Computed values

bare (001) surface of monoclinic HfO2, surface Hf atom (bonded to 6 O; 0.9 Å below the adsorbate-free surface's top heavy atom) beside reacted H2O2 (split into HO2 (on Hf) and H (on O)), adsorbed at a surface density of 0.95 × 10¹⁴ per cm²; HSE06 ΔSCF on r²SCAN+rVV10 geometries (remark: its lab check passed, but had no case like this; the surface is metastable, as it has a lower form; other products may be lower; less sure for a transition metal in a compound); E_B(Hf 4f7/2) − E_B(substrate Hf 4f7/2): 0.05 eV